Computed values

- amorphous Al2O3 with 7.2 OH/nm², inhibitor layer of (dimethylamino)trimethylsilane (bound by SiMe3(NMe2) + H* → SiC3H9* + C2H7N), in-plane cell area 1.11 nm²: rev-vdW-DF2//r²SCAN+rVV10 (remark: r2SCAN+rVV10 missed its lab check on layers' densities and losses; one patch of a glass that a learned potential made; the slab has a lower form) differential reaction energy per molecule between coverages of 0 and 0.9 nm⁻² -0.98 eV, differential reaction energy per molecule between coverages of 0.9 and 1.8 nm⁻² -1.01 eV, differential reaction energy per molecule between coverages of 1.8 and 2.7 nm⁻² -0.85 eV, differential reaction energy per molecule between coverages of 2.7 and 3.6 nm⁻² -0.15 eV
- clean Cu(111) surface, inhibitor layer of benzenethiol (bound by PhSH → C6H5S* + ½ H2), in-plane cell area 1.48 nm²: RPBE//r²SCAN+rVV10 (remark: r2SCAN+rVV10 missed its lab check on layers' densities and losses; the full layer is bonded otherwise than a lone molecule) differential reaction energy per molecule between coverages of 4.7 and 5.4 nm⁻² 2.55 eV, differential reaction energy per molecule between coverages of 5.4 and 6.1 nm⁻² 6.55 eV
- methylated amorphous SiO2 as a model for SiOCH, with 2.8 Si–CH3 nm⁻² and 1.4 OH nm⁻², inhibitor layer of hexamethyldisilazane (bound by SiMe3(NHSiMe3) + H* → SiC3H9* + SiC3H11N), in-plane cell area 1.45 nm²: rev-vdW-DF2//r²SCAN+rVV10 (remark: r2SCAN+rVV10 missed its lab check on layers' densities and losses; another form might fill its gaps; one patch of a glass that a learned potential made; the slab may have a lower form) differential reaction energy per molecule between coverages of 0 and 0.7 nm⁻² -0.80 eV, differential reaction energy per molecule between coverages of 0.7 and 1.4 nm⁻² 0.47 eV
- bare W(110) surface, ordered monolayer of the phosphonic acid C2H7O3P (R-PO(OH)2 → RPO3H* + ½ H2, R = ethyl): BEEF-vdW on rev-vdW-DF2 geometries (remark: not checked against measurements; a small difference, which magnifies errors) ΔE_rxn per additional molecule for a coverage change from 3.54 to 4.04 nm⁻² (exothermic if negative) -1.6 eV, ΔE_rxn per additional molecule for a coverage change from 4.04 to 4.72 nm⁻² (exothermic if negative) -2.9 eV
- clean Ru(0001) surface, inhibitor layer of FC6H4NH2 (bound by FC6H4NH2 → C6H5NF* + ½ H2), in-plane cell area 1.57 nm²: optB88-vdW//r²SCAN+rVV10 (remark: r2SCAN+rVV10 missed its lab check on layers' densities and losses) differential reaction energy per molecule between coverages of 0 and 0.6 nm⁻² -2.05 eV, differential reaction energy per molecule between coverages of 0.6 and 1.3 nm⁻² -2.00 eV, differential reaction energy per molecule between coverages of 1.3 and 1.9 nm⁻² -1.92 eV, differential reaction energy per molecule between coverages of 1.9 and 2.5 nm⁻² -0.86 eV, differential reaction energy per molecule between coverages of 2.5 and 3.2 nm⁻² -0.49 eV
- bare (101)-oriented anatase TiO2 substrate, ordered monolayer of the amine C12H27N (R-NH2 → RNH2*, R = dodecyl): BEEF-vdW on rev-vdW-DF2 geometries (remark: not checked against measurements; a small difference, which magnifies errors) ΔE_rxn per additional molecule for a coverage change from 2.58 to 3.45 nm⁻² (exothermic if negative) -1.7 eV, ΔE_rxn per additional molecule for a coverage change from 3.45 to 5.17 nm⁻² (exothermic if negative) -1.1 eV
- clean Mo(110) surface, inhibitor layer of acetic acid (bound by AcOH → C2H3O* + O* + ½ H2), in-plane cell area 1.54 nm²: r²SCAN+rVV10 (remark: this method missed its lab check on layers' densities and losses; the first product reacted further) differential reaction energy per molecule between coverages of 0 and 0.7 nm⁻² -3.98 eV, differential reaction energy per molecule between coverages of 0.7 and 1.3 nm⁻² -4.00 eV, differential reaction energy per molecule between coverages of 1.3 and 2 nm⁻² -3.92 eV, differential reaction energy per molecule between coverages of 2 and 2.6 nm⁻² -3.42 eV, differential reaction energy per molecule between coverages of 2.6 and 3.3 nm⁻² -3.02 eV, differential reaction energy per molecule between coverages of 3.3 and 3.9 nm⁻² -2.75 eV
- amorphous HfO2 with 6.7 OH/nm², inhibitor layer of HCOOH (bound by HCOOH + OH* → CHO2* + H2O), in-plane cell area 1.19 nm²: rev-vdW-DF2//r²SCAN+rVV10 (remark: r2SCAN+rVV10 missed its lab check on layers' densities and losses; one patch of a glass that a learned potential made) differential reaction energy per molecule between coverages of 0 and 0.8 nm⁻² -0.49 eV, differential reaction energy per molecule between coverages of 0.8 and 1.7 nm⁻² -0.41 eV, differential reaction energy per molecule between coverages of 1.7 and 2.5 nm⁻² -0.56 eV, differential reaction energy per molecule between coverages of 2.5 and 3.3 nm⁻² -0.23 eV, differential reaction energy per molecule between coverages of 3.3 and 4.2 nm⁻² -0.62 eV, differential reaction energy per molecule between coverages of 4.2 and 5 nm⁻² -0.12 eV
- bare TiN(100) slab, inhibitor layer of ethanethiol (bound by EtSH → C2H5S* + ½ H2), in-plane cell area 1.78 nm²: r²SCAN+rVV10 (remark: this method missed its lab check on layers' densities and losses) differential reaction energy per molecule between coverages of 0 and 0.6 nm⁻² -1.40 eV, differential reaction energy per molecule between coverages of 0.6 and 1.1 nm⁻² -1.40 eV, differential reaction energy per molecule between coverages of 1.1 and 1.7 nm⁻² -1.41 eV, differential reaction energy per molecule between coverages of 1.7 and 2.2 nm⁻² -1.38 eV, differential reaction energy per molecule between coverages of 2.2 and 3.4 nm⁻² -1.34 eV, differential reaction energy per molecule between coverages of 3.4 and 3.9 nm⁻² -1.29 eV
- bare monoclinic ZrO2(-111), ordered monolayer of the carboxylic acid C13H26O2 (R-COOH → RCOO* + H*, R = dodecyl, H* on a surface anion): BEEF-vdW on rev-vdW-DF2 geometries (remark: not checked against measurements; a small difference, which magnifies errors) ΔE_rxn per additional molecule for a coverage change from 2.25 to 4.51 nm⁻² (exothermic if negative) -1.7 eV
- Cu2O(100) with 5.6 bridging OH per nm² (a model of copper's native oxide), inhibitor layer of acetylacetone (enol) (bound by Hacac + OH* → C5H7O2* + H2O), 1.43 nm² cell: rev-vdW-DF2//r²SCAN+rVV10 (remark: r2SCAN+rVV10 missed its lab check on layers' densities and losses) differential reaction energy per molecule between coverages of 0 and 0.7 nm⁻² -0.12 eV, differential reaction energy per molecule between coverages of 0.7 and 1.4 nm⁻² -0.16 eV, differential reaction energy per molecule between coverages of 1.4 and 2.1 nm⁻² -0.21 eV, differential reaction energy per molecule between coverages of 2.1 and 2.8 nm⁻² -0.30 eV, differential reaction energy per molecule between coverages of 2.8 and 3.5 nm⁻² 1.40 eV
- amorphous WO3, OH coverage 4.1 nm⁻² (native WOx model), inhibitor layer of butylphosphonic acid (bound by BuPO3H2 + OH* → PC4H10O3* + H2O), in-plane cell area 1.46 nm²: rev-vdW-DF2//r²SCAN+rVV10 (remark: r2SCAN+rVV10 missed its lab check on layers' densities and losses; one more molecule would fit; one patch of a glass that a learned potential made) differential reaction energy per molecule between coverages of 0.7 and 1.4 nm⁻² -1.00 eV, differential reaction energy per molecule between coverages of 1.4 and 2 nm⁻² -0.46 eV
- amorphous Si3N4 with 4.3 NH2 and 4.3 NH per nm², inhibitor layer of isopropanol (bound by iPrOH → C3H7O* + H*, opening a bond of the surface), 1.16 nm² cell: rev-vdW-DF2//r²SCAN+rVV10 (remark: r2SCAN+rVV10 missed its lab check on layers' densities and losses; one patch of a glass that a learned potential made; sensitive to the site; the slab has a lower form; this layer may not form) differential reaction energy per molecule between coverages of 0 and 0.9 nm⁻² -1.70 eV